[r2SCAN] Mg5Ga3 [Fmmm]: Im ε_inter at ħω = 3 eV = 8.7, Im ε_inter at ħω = 5 eV = 1.5
[r2SCAN] Sc6MgBi2 [P-62m]: number of electrons in occupied 3d states per Sc atom = 1.9, band center ε_3d − EF of occupied Sc states = -1.10 eV, number of electrons in occupied 6s states per Bi atom = 1.7, band center ε_6s − EF of occupied Bi states = -11.51 eV, number of electrons in occupied 6p states per Bi atom = 4.0, band center ε_6p − EF of occupied Bi states = -3.15 eV
[r2SCAN] monoclinic FrLiBeF₄ [P2₁/c]: main component Vzz of the EFG tensor at Be = -0.013 ×10²¹ V/m², quadrupole asymmetry parameter for beryllium = 0.90, abs(CQ) for Be = 0.016 MHz, frequency of the uppermost Be NQR line = 0.009 MHz
[r2SCAN] trigonal Cs₃GdV₂O₈ [P3̄m1]: calculated minimum direct band gap = 3.86 eV
[r2SCAN+U] triclinic Ba₃YTi₂O₈ [P1̄]: average volume of barium atoms by Bader partitioning = 23.2 Å³, average volume of yttrium atoms by Bader partitioning = 11.9 Å³, average volume of titanium atoms by Bader partitioning = 9.4 Å³, average volume of oxygen atoms by Bader partitioning = 14.5 Å³
[r2SCAN] rhombohedral Ni₂AuSn₄ [R3̄m]: spectral width of the indefinite-permittivity range = 0.00 eV, average interband contribution to Im(ε) in the 800–2500 nm range = 33
[r2SCAN] monoclinic Ca₅LaS₆ [C2/m]: real part of the dielectric function at 633 nm = 3.0, imaginary part of the relative permittivity at 633 nm = 0.31
[r2SCAN+U] monoclinic LaCeBr₅ [P2₁/m]: average La Bader charge = 1.83 e, average Ce Bader charge = 1.71 e, average Br Bader charge = -0.71 e